First-principles data

- TaAs in I41md: PET-OMAD-S (machine-learned potential) Voigt–Reuss–Hill shear modulus 91.01 GPa, polycrystalline Young's modulus (Hill) 233.5 GPa, C<sub>11</sub> 288.5 GPa, C<sub>12</sub> 156.6 GPa, C<sub>13</sub> 126.9 GPa, C<sub>33</sub> 231.9 GPa